formula & space group & method & Sr 4d partial density of states at the Fermi level per eV per Sr atom & Ca 3d partial density of states at the Fermi level per eV per Ca atom & Ga 4s partial density of states at the Fermi level per eV per Ga atom & Ga 4p partial density of states at the Fermi level per eV per Ga atom \\
\hline
orthorhombic SrCaGa$_{4}$ & Imm2 & r²SCAN & 0.13 & 0.13 & 0.034 & 0.14 \\